DFT results

According to r²SCAN+rVV10, the reaction Si-N + NH3 → Si-NH2 + H-N of one molecule with one Si-N bond in hydrogenated amorphous silicon carbonitride (SiCN:H) with 39% H (modelled as Si36N22C28H54) (at one 1.77 Å bond picked for a low transition state, with the attacked Si bonded to 3 N and 1 C, and the leaving N to 3 Si at angles of 118° and 122° to the bond, in the product) (remark: the glass is a bond-switching model) has a distance from the attacked Si to the leaving N of 3.50 Å, a distance from the attacked Si to the molecule's N of 1.69 Å, a distance from the molecule's N to the transferred H of 2.55 Å and a distance from the leaving N to the transferred H of 1.02 Å.
According to RPBE, a fully strained (unrelaxed in-plane) epitaxial Pd layer on Re(0001) (remark: the same calculation in r2SCAN+rVV10 missed its lab check on wetting) has a binding energy per atom of the first monolayer against free atoms (positive if bound) of 3.70 eV and an energy per atom to bury the first monolayer under the substrate's top layer of 1.12 eV.
According to HISS, the scandium-vacancy pair (ScGa–VGa) in α-gallium nitride (net magnetization 1 μB (q = -2), 0 μB (q = -3)) (remark: such values missed their lab check) has an emission width at 0 K (electron capture at charge -2) of 0.46 eV and an emission width at 0 K (hole capture at charge -3) of 0.44 eV.
At the r²SCAN-D4//ωB97X-D3(BJ) level, the gas-phase dissociative electron attachment e⁻ + TaMeCl2 → TaCl2⁻ + CH3 (remark: not checked against measurements; a ground state's spin is unsure) shows a thermochemical threshold energy at 0 K of 1.73 eV.
At the r²SCAN+rVV10 level, the etch reaction AlF3(s) + 2 H(Me2amd)(g) → AlF(Me2amd)2(g) + 2 HF(g) (Me2amd = N,N'-dimethylacetamidinate) of AlF3(s) [R-3c] shows an overall reaction energy per atom removed of 3.63 eV.
According to PBE0-D3(BJ), the gas-phase reaction Mo(iPrCp)2H2 + NH3 → Mo(iPrCp)2H(NH2) + H2 has a magnitude of the transition state's imaginary frequency of 444 cm-1, a N-H distance in the transition state (breaking bond) of 1.708 Å, a Mo-H distance in the transition state (breaking bond) of 1.906 Å, a H-H distance in the transition state (forming bond) of 0.848 Å and a Mo-N distance in the transition state (forming bond) of 2.141 Å.
According to DFT (r2SCAN), an O atom (bonded to 3 In; to 4 In without the defect; 3.56 Å from the defect) at an O vacancy (charge 0; the missing O was bonded to 4 In; nearest metals In at 2.2 Å, In at 2.2 Å, In at 2.4 Å, In at 2.4 Å and In at 3.1 Å) in amorphous phase of In-Ga-Zn-O with 4:2:3 cation stoichiometry (remark: such values missed their lab check; a learned potential made the glass; the sign means little, as η is near 1) has a quadrupole coupling C_Q of ¹⁷O of -4.70 MHz and a field-gradient asymmetry η of 0.93.
According to HSE06-D3(BJ)//r²SCAN+rVV10 with a CCSD(T) cluster correction, the reaction Si2H6(g) → SiH3* + SiH3* (dissociative adsorption) at the two atoms of the upper terrace's last dimer (bare Si and bare Si) on Si(001)-(2×1):H surface with SB steps of the rebonded type, bare only at the reaction site (A = 4.73 nm² per surface cell) (remark: r2SCAN+rVV10 missed its lab check on barriers) has an activation barrier (from the adsorbed state) of 0.66 eV, a transition-state energy (relative to the separated reactants) of 0.42 eV, a reverse barrier of 2.95 eV and an overall barrier (largest rise from any state to a later one) of 0.66 eV.
According to r²SCAN-D4//ωB97X-D3(BJ), the reaction CuHCl(g) + e⁻ → CuCl⁺(g) + H(g) + 2e⁻ (remark: not checked against measurements) has a thermochemical threshold energy at 0 K of 11.54 eV.
According to RPBE-D3//r²SCAN+rVV10, HCl/hydroxylated α-Al2O3(0001), bridging OH density 15.3 nm⁻² (non-dissociative adsorption, θ = 0.73 nm⁻²) (remark: not checked against measurements; at best metastable, as a reacted form is lower in r2SCAN+rVV10) has an adsorption energy (negative if bound) of -0.46 eV.
At the ωB97M-V//ωB97X-D3(BJ) level, dissociative electron ionisation of an isolated ICN molecule giving neutral CI, N⁺ and 2 outgoing electrons (parent molecule: cyanogen iodide) shows a thermochemical threshold energy at 0 K of 22.92 eV.
According to HSE06 + transition-state theory with a kT/h prefactor, a Ga dangling bond (backed by two As and one O) near the interface of Al2O3 on Ga-terminated GaAs(001) (0.8 Å into the GaAs from interface 1, the upper cation-terminated (001) face of GaAs against Al2O3, total charge 0, reaction: Ga-H → H in one of that atom's back bonds) (remark: one path at one site in one model; not checked against measurements) has a log10 of the zero-point-corrected forward rate per second (at 125 °C) of -10.4, a log10 of the zero-point-corrected forward rate per second (at 400 °C) of -0.6, a log10 of the zero-point-corrected reverse rate per second (at 125 °C) of 8.9 and a log10 of the zero-point-corrected reverse rate per second (at 400 °C) of 10.8.
At the transition-state theory on r²SCAN+rVV10 level, the reaction O-GaMe2* + NH3 → O-GaMe(NH2)* + CH4 (co-reactant's ligand exchange; following O-H* + GaMe3 → O-GaMe2* + CH4; the grafted Ga is bonded to one O and one OH of the surface) on hydroxylated (101) surface of α-cristobalite SiO2, 4.9 OH nm⁻², all single silanols (A = 1.63 nm² per surface cell) (remark: this method missed its lab check on barriers) shows a log10 of the rate of crossing the barrier in s⁻¹ (from the gas at 1 Torr, per free site, 300 °C) of -0.5, a log10 of the rate of crossing the barrier in s⁻¹ (from the gas at 1 Torr, per free site, 400 °C) of -0.2, a log10 of the rate constant of crossing the barrier in s⁻¹ (from the adsorbed state, 100 °C) of -4.3, a log10 of the rate constant of crossing the barrier in s⁻¹ (from the adsorbed state, 200 °C) of -1.0, a log10 of the rate constant of crossing the barrier in s⁻¹ (from the adsorbed state, 300 °C) of 1.1 and a log10 of the rate constant of crossing the barrier in s⁻¹ (from the adsorbed state, 400 °C) of 2.6.
According to binary-encounter-Bethe (BEB) theory on Hartree-Fock orbitals with an ωB97M-V threshold, gaseous Rh(C5Me5)(CO) (name: carbonyl(pentamethylcyclopentadienyl)rhodium) (remark: not checked against measurements; Hartree-Fock's electronic state may differ from DFT's; a ground state's spin is unsure) has a peak total electron-impact ionization cross section of 32.0 Å² and an electron energy at the peak of the ionization cross section of 77 eV.
According to rev-vdW-DF2, H2* on H-precovered Rh(111), 13.9 H nm⁻² (in-plane cell area 1.01 nm²) has a shortest bond from adsorbate H to surface Rh of 1.67 Å and a H-H bond length within the adsorbate of 0.96 Å.
According to ωB97X-D3(BJ), gaseous ZrCl3(SMe)⁻ (doublet, anion of: trichloro(methanethiolato)zirconium) has a zero-point energy of 1.140 eV.